First-principles data

W8Al3Ga (Immm); DFT-r2SCAN; mean Ga–neighbor distance (10 nearest neighbors) 2.768 Å